{"formula": "luzonite-type InGa3P4", "xc": "HSE06", "calculated band gap [eV]": 2.1}
{"formula": "orthorhombic ZnAlON", "sg": "Pmn21, No. 31", "xc": "r2SCAN+rVV10", "shear modulus [GPa]": 85, "Young's modulus [GPa]": 221}
{"formula": "Cu3Au-type TiZn3", "case": "nonmagnetic calculation", "xc": "r²SCAN", "shear modulus [GPa]": 36.1, "Young's modulus [GPa]": 97.8}
{"formula": "CaFe2O4-type BaDy2O4", "xc": "r²SCAN", "volume [Å³ per atom]": 16}
{"formula": "A15 Mo3Ir", "case": "(221) facet", "xc": "r²SCAN", "work function [eV]": 4.3}
{"formula": "D022 NbAl3", "sg": "I4/mmm", "case": "(112) surface", "xc": "r²SCAN", "work function [eV]": 4.3}
{"formula": "orthorhombic GdNi", "sg": "Cmcm, No. 63", "case": "(010) facet", "xc": "r²SCAN", "surface energy [J/m²]": 0.9}
{"formula": "hexagonal Re3Pd", "sg": "P63/mmc, No. 194", "case": "(11-20) facet", "xc": "r²SCAN", "work function [eV]": 4.6}
{"formula": "orthorhombic Y3CuGe3", "sg": "Imm2, No. 44", "xc": "r²SCAN", "bulk modulus [GPa]": 87}
{"formula": "monoclinic Ti4C3", "sg": "C2/m, No. 12", "xc": "PBEsol", "volume [Å³ per atom]": 11}
{"formula": "orthorhombic Hf3Zr6O", "sg": "Cmc21, No. 36", "case": "(100) facet", "xc": "r²SCAN", "surface energy [J/m²]": 1.9}
{"formula": "rhombohedral CdGa4As4Se", "sg": "R3m, No. 160", "xc": "HSE06", "calculated band gap [eV]": 1.2}
{"formula": "zircon-type lutetium orthovanadate", "sg": "I41/amd, No. 141", "case": "(310) facet", "xc": "r2SCAN+rVV10", "surface energy [J/m²]": 1.0}
{"formula": "Cu2HgGeSe3S", "sg": "Cm", "xc": "HSE06", "calculated least direct gap [eV]": 0.62, "calculated band gap with spin-orbit coupling [eV]": 0.58}
{"formula": "triclinic Mn7Sb10O18Cl8", "sg": "P-1, No. 2", "xc": "r2SCAN+U+rVV10", "exfoliation energy [meV/Å²]": 18.8}
{"formula": "orthorhombic CoPt3O6", "sg": "Cmmm, No. 65", "xc": "r2SCAN+U", "energy of formation [eV per atom]": -0.9}